{"compound": "NiCuAl3", "space_group": "P3m1", "method": "a search for other structures (r2SCAN, from learned potentials' guesses)", "height above the crystal of the lowest other structure that a search finds [meV per atom]": -2}